ZrCl4 (P2/c), -3% uniaxial strain along [010] / PBE+D3(BJ) (remark: without LO-TO splitting) / maximum zone-center phonon frequency (no LO-TO splitting) 396 cm⁻¹